r2SCAN predicts that the (11-24) surface of BaCuGe (space group P63/mmc) has a surface energy of 0.74 J/m².

r2SCAN gives AcRh2Ge2 (space group P4/nmm) a volume of 19.4 Å³ per atom.

HSEsol predicts that BeIn15As15S (space group R3m) has an energy of formation of -0.35 eV per atom.

r2SCAN predicts that the (10-11) surface of ScZr2N3 (space group P63mc) has a surface energy of 2.12 J/m².

r2SCAN+rVV10 (on a learned potential's structures, which DFT didn't relax again where its forces were small, with any size correction from that potential's own relaxations) predicts that Cs4TaV2PN8 (space group I-42d) (ion: Cs, by: vacancy, directions: 1) has a migration barrier for Cs by vacancies along the easiest path of 0.44 eV.

r2SCAN predicts that ScReC2(01-15) surface (space group R3m) has a surface energy of 2.40 J/m².

PBEsol gives HfNb3Ge4Sb3Te (space group P4mm) a density of 8.95 g/cm³, an energy above competing phases of 24 meV/atom and a states at Fermi level of 0.33 per eV per atom.

RPBE predicts that the (0001) surface of Li6Mg5Ni14Cu4Bi16 (space group R-3m) (remark: relaxed again to a volume 9% larger than its try's) has an adsorption energy of CO by RPBE of -1.31 eV.

r2SCAN+rVV10 gives Cs2ZnSnS4 (space group Fddd) a volume of 31.5 Å³ per atom.

HSE06 gives Ag3TaO4 (space group I-43m) a theoretical least direct gap of 1.24 eV and a theoretical band gap with spin-orbit coupling of 1.23 eV.

HSEsol gives Sr2GeSiP4 (space group I-4) a volume of 22.9 Å³ per atom.

r2SCAN gives Cs18Ti4O17 (space group P-1) a bulk modulus of 25 GPa.

r2SCAN gives NaHg2 (space group P6/mmm) an energy of formation of -0.27 eV per atom. In the lab, NaHg2 (P6/mmm) shows a formation enthalpy of -18.5 kcal/mol.

r2SCAN predicts that the (100) surface of FeCo (space group Fd-3m) has a work function of 3.77 eV.

r2SCAN gives LiCu3Si (space group Cmcm) a bulk modulus of 125 GPa.

r2SCAN+rVV10 predicts that Ca7Cd2Se3S6 (space group P-3m1) has a net moment of 0.00 μB per atom.

r2SCAN gives B2 HfOs(110) surface a work function of 4.55 eV.

r2SCAN+rVV10 gives Bi12O16(AsO4) (space group I23) a theoretical band gap of 0.00 eV.

HSE06 gives anti-K2NiF4-type Ca4Sb2O a theoretical least direct gap of 1.84 eV and a theoretical band gap with spin-orbit coupling of 1.34 eV.

DD-r2SCANH with spin-orbit coupling predicts that Hg3Cd2Be5Te10 (space group C2) has an excess of the least direct gap over the band gap by DD-r2SCANH of 0.00 eV.

HSE06 gives LiCaLaWO6 (space group Pc) a theoretical least direct gap of 4.86 eV.

r2SCAN predicts that Li2Ta5Ru3Ir3Al2Sn3 (space group Imm2) has a density of 12.33 g/cm³, an energy above competing phases of 86 meV/atom and a cohesive energy of 6.15 eV/atom.

r2SCAN+U+rVV10 predicts that CuSiO3 (space group P63/m) has a bulk modulus of 46 GPa.

DD-r2SCANH with spin-orbit coupling predicts that Tl2CdO2 (space group P63mc) has an excess of the least direct gap over the band gap by DD-r2SCANH of 0.83 eV.

PBEsol predicts that RaIrGa4(001) surface (space group Pmma) has a work function of 2.28 eV.

r2SCAN+U gives HfV4O6 (space group Pnma) a density of 6.57 g/cm³ and an energy above competing phases of 36 meV/atom.

r2SCAN predicts that SnSiO4(110) surface (space group I41md) has a surface energy of 0.97 J/m².

r2SCAN+rVV10 predicts that HgZnIn2Ga2Sn2As2P6 (space group P1) has a volume of 23.8 Å³ per atom.

DD-r2SCANH with spin-orbit coupling gives Ir4Si3As2Te3 (space group P-1) a theoretical band gap of 0.94 eV.

r2SCAN+rVV10 predicts that ReTe3 (space group I4mm) has a volume of 32.0 Å³ per atom.

r2SCAN+rVV10 gives NbTeI3 (space group P2/c) a volume of 35.7 Å³ per atom.

r2SCAN+rVV10 gives 2H-WTe2 (space group P63/mmc) (elements: metals) an energy of the cheapest swap of two unlike atoms of 6.13 eV.